DFT results

Compound	Space group	Case	Theory	Result
Ga5InAs6	P3m1	-	GFN1-xTB (tight binding)	shear modulus (Hill average) 22.36 GPa; Young's modulus (Hill average) 59.46 GPa; elastic constant C11 90.72 GPa; elastic constant C12 44.03 GPa; elastic constant C13 39.95 GPa; elastic constant C33 93.69 GPa
Al3B5N8	No. 5	+1.5% biaxial strain in the (100) plane	optB88-vdW	calculated smallest direct gap 2.960 eV
HfZrTaN3	No. 156	-	r2SCAN+SOC	formation energy -1.60 eV/atom
LiBiTi2O6	No. 123	-	SevenNet-0 (machine-learned potential)	formation energy -2.39 eV/atom